Calculated properties

Compound  Theory  Remark  low-frequency dielectric constant
amorphous Al69B31 oxide  r²SCAN  a learned potential made the glass  7.10
a-Sb-Se-S (45 at.% Se and 5 at.% S, balance Sb)  r²SCAN  a learned potential made the glass  30.3